transition-state theory on ωB97M-V//r2SCAN+rVV10 run on a-Al2O3 with a surface OH coverage of 7.2 per nm², acetylacetone (enol) adsorbed, 1.11 nm² cell, gas at 10 Pa (remark: not checked against measurements; one patch of a glass that a learned potential made; the slab has a lower form) finished: log10(θ) at adsorption-desorption equilibrium for the intact molecule, 250 °C, reactions ignored = -1.2
transition-state theory on HSE06-D3(BJ)//r2SCAN+rVV10 run on amorphous Si3N4 with 4.3 NH2 and 4.3 NH per nm², MoO2Cl2 adsorbed on a full inhibitor layer of butyltrihydroxysilane (bound by Si(nBu)(OH)3 + NH2* → SiC4H11O3* + NH3; 3.4 per nm²), less one molecule per cell,, 1.16 nm² cell, gas at 10 Pa (remark: not checked against measurements; one patch of a glass that a learned potential made; the reference layer relaxed to a lower form; the slab has a lower form; with estimated vibrations) finished: log10(θ) at adsorption-desorption equilibrium for the intact molecule, 400 °C, reactions ignored = -3.9
transition-state theory on r2SCAN+rVV10 run on bare Mo(110), MoO2Cl2 adsorbed on a full inhibitor layer of chlorotrimethylsilane (bound by SiMe3Cl → SiC3H9* + Cl*; 2.0 per nm²), less one molecule per cell,, 1.54 nm² cell, gas at 10 Pa (remark: not checked against measurements; with estimated vibrations) finished: log10(θ) at adsorption-desorption equilibrium for the intact molecule, 400 °C, reactions ignored = 0.0
transition-state theory on rev-vdW-DF2//r2SCAN+rVV10 run on clean (110) facet of W, tetrakis(dimethylamido)hafnium adsorbed on a full inhibitor layer of bis(dimethylamino)dimethylsilane (bound by SiMe2(NMe2)2 → SiC4H12N* + C2H6N*; 1.3 per nm²), 1.48 nm² cell, gas at 10 Pa (remark: not checked against measurements; with estimated vibrations) finished: log10(θ) at adsorption-desorption equilibrium for the intact molecule, 250 °C, reactions ignored = -9.9
transition-state theory on HSE06-D3(BJ)//r2SCAN+rVV10 run on dehydrated a-SiO2 (1.4 free OH nm⁻², strained and exposed Si), methylsilane adsorbed, 1.45 nm² cell, gas at 10 Pa (remark: not checked against measurements; one patch of a glass that a learned potential made; the slab has a lower form) finished: log10(θ) at adsorption-desorption equilibrium for the intact molecule, 250 °C, reactions ignored = -6.6
transition-state theory on rev-vdW-DF2//r2SCAN+rVV10 run on bare Ru(0001), RuO4 adsorbed on a full inhibitor layer of butanal (bound by butanal → C4H7O* + ½ H2; 3.8 per nm²), less one molecule per cell,, 1.57 nm² cell, gas at 10 Pa (remark: not checked against measurements; its electronic state is in doubt; with estimated vibrations) finished: log10(θ) at adsorption-desorption equilibrium for the intact molecule, 250 °C, reactions ignored = 0.0
transition-state theory on r2SCAN+rVV10 run on bare TiN(100), H2 adsorbed on a full inhibitor layer of hexamethyldisilazane (bound by SiMe3(NHSiMe3) → Si2C6H18N* + ½ H2; 1.7 per nm²), 1.78 nm² cell, gas at 10 Pa (remark: this method missed its lab check on layers' densities and losses) finished: log10(θ) at adsorption-desorption equilibrium for the intact molecule, 250 °C, reactions ignored = -6.5
transition-state theory on ωB97M-V//r2SCAN+rVV10 run on a-HfO2 with a surface OH coverage of 6.7 per nm², HfCl4 adsorbed on a full inhibitor layer of 2,2,6,6-tetramethyl-3,5-heptanedione (enol) (bound by Hthd + OH* → C11H19O2* + H2O; 1.7 per nm²), less one molecule per cell,, 1.19 nm² cell, gas at 10 Pa (remark: not checked against measurements; one patch of a glass that a learned potential made; with estimated vibrations) finished: log10(θ) at adsorption-desorption equilibrium for the intact molecule, 250 °C, reactions ignored = 0.0